First-principles data

When an O atom (bonded to 2 Ga and 1 Zn; 2.89 Å from the defect) at an O vacancy holding two H (charge 0; as two H on metals; the missing O was bonded to 1 Ga and 2 Zn; nearest metals Zn at 1.5 Å, Zn at 2.7 Å, Zn at 2.8 Å, Zn at 3.5 Å and Ga at 3.5 Å) in amorphous InGaZnO<sub>4</sub> is calculated with r²SCAN (remark: such values missed their lab check; a learned potential made the glass; the structure isn't a minimum in HSE06; includes a lasting rearrangement of the glass), the oxygen-17 quadrupolar coupling C_Q is 4.99 MHz and the quadrupolar asymmetry parameter η<sub>Q</sub> is 0.61.